Calculated properties

Bi2S3 (space group R-3m, no. 166), 2D sheet, 3 ML by r2SCAN+rVV10 => electron affinity (EA) 5.29 eV
(010)-oriented ZrTi2N3 surface (space group Immm, no. 71), d_slab = 4.4 Å by PBE => surface energy γ 1.29 J/m2